Simulation summary

According to ωB97M-V//ωB97X-D3(BJ), gaseous P(NEtMe)2(OH) (name: bis(ethylmethylamino)(hydroxy)phosphine) has a weight of N-centered 2p orbitals in the vertical-ionization hole orbital of 72 %, a weight of H-centered 1s orbitals in the vertical-ionization hole orbital of 12 %, a weight of C-centered 2p orbitals in the vertical-ionization hole orbital of 6 % and a hole-orbital RMS radius (vertical ionisation) of 2.1 Å. At the ωB97M-V//ωB97X-D3(BJ) level, gaseous Hf(NHMe)(NMe2)3 (name: tris(dimethylamido)(methylamido)hafnium) shows a weight of N-centered 2p orbitals in the vertical-ionization hole orbital of 74 %, a weight of H-centered 1s orbitals in the vertical-ionization hole orbital of 18 % and a hole-orbital RMS radius (vertical ionisation) of 2.1 Å. According to ωB97M-V//ωB97X-D3(BJ), gaseous GeF(hmds) (name: (bis(trimethylsilyl)amido)fluorogermanium) has a weight of N-centered 2p orbitals in the vertical-ionization hole orbital of 54 %, a weight of C-centered 2p orbitals in the vertical-ionization hole orbital of 26 %, a weight of Ge-centered 4p orbitals in the vertical-ionization hole orbital of 8 % and a hole-orbital RMS radius (vertical ionisation) of 2.1 Å.